Computed values

At the PW91 level, the (001) face of B19 PtTi (Pmma) (4.8-Å-thick slab) shows a density of states within about 0.2 eV of the Fermi level of 0.854 states/eV per atom.